With PET-OMAD-S (machine-learned potential), we obtain for Ga<sub>4</sub>N<sub>3</sub>As (No. 25) a V/N of 14 Å3/atom.
Calculations on ordered NiGe<sub>0.25</sub>Si<sub>0.75</sub> (No. 146) ((0001) plane strained biaxially by -1%) with GGA-PBEsol yield a V/N of 11 Å3/atom.
With GGA-PBE, we obtain for Ca<sub>2</sub>BiTaO<sub>6</sub> (No. 123) a V/N of 15 Å3/atom.
With GGA-PBEsol, we obtain for IrCoSi<sub>2</sub> (No. 4) (+2% uniaxial strain parallel to [100]) a V/N of 12 Å3/atom.
Calculations on ordered CdS<sub>0.5</sub>Te<sub>0.5</sub> (No. 160) with SevenNet-l3i5 (machine-learned potential) yield a V/N of 31 Å3/atom.
With GGA-PBE, we obtain for Ruddlesden-Popper Sr<sub>3</sub>Fe<sub>2</sub>O<sub>6</sub> ((110) plane strained biaxially by +2.4%) a V/N of 14 Å3/atom.
Calculations on MoNiSi (No. 216) with PET-OMat-S (machine-learned potential) yield a V/N of 15 Å3/atom.
With GGA-PBE, we obtain for Mg2TiGeO6 (R3) a V/N of 10 Å3/atom.